First-principles data

| Compound | Space group | Case | Theory | Remark | Result |
|---|---|---|---|---|---|
| an O vacancy in amorphous InGaZnO4 of low density (4.75 g/cm³) | - | 168-atom sample no. 8 | HSE06 (relaxed in HSE06) + transition-state theory with r2SCAN prefactors | a learned potential made the glass; not checked against measurements; corrected for the glass's own relaxation; a lower path may be missing | E_a(D) of the defect (q = +2, 100–400 °C) 1.35 eV; log10 of the pre-exponential factor of the diffusion coefficient in cm²/s, q = +2, from 100 to 400 °C -2.6 |
| α-gallium mononitride | - | Ca(Ga)–P(N) complex, charge 0, spin 1/2, about C3v symmetry, nucleus: Ga with 4 N at 1.96 to 1.97 Å, 3.06 Å from the atom with the most spin | HSE06 | the isotropic part lacks core polarization | principal value of A(⁶⁹Ga) closest to zero -10.4 MHz; intermediate-magnitude principal value of the ⁶⁹Ga hyperfine tensor -11.3 MHz; largest-magnitude principal value of the ⁶⁹Ga hyperfine tensor -11.3 MHz |
| indium zinc oxide (amorphous, 2 In per 1 Zn) | - | O atom (bonded to 2 In and 1 Zn; to 3 In and 1 Zn without the defect; 2.39 Å from the defect) at an O vacancy holding one H (charge +1; as H on metal; the missing O was bonded to 3 In and 1 Zn; nearest metals In at 2.3 Å, In at 2.4 Å, In at 2.4 Å, Zn at 2.7 Å and In at 2.9 Å) | r2SCAN | not checked against measurements; a learned potential made the glass; the structure isn't a minimum in HSE06; includes a lasting rearrangement of the glass; without the cell's charged background, about 0.2 eV higher per unit of positive charge; with the core hole its sign may differ | O 1s XPS binding energy shift (initial-state approximation) referenced to the mean of all O sites in the defect-free film -0.33 eV; defect-induced initial-state shift in the O 1s binding energy of the same atom -0.51 eV |
| hafnium dioxide | Pca21 | W(Hf), -2 charge state, S = 1, near-C1 symmetry | r2SCAN on HSE06 geometries | this charge is never the stable one; the electron may be partly the host's own | summed spin population Σρ(Hf) 0.07 electrons; summed spin population Σρ(O) 0.42 electrons; summed spin population Σρ(W) 1.50 electrons |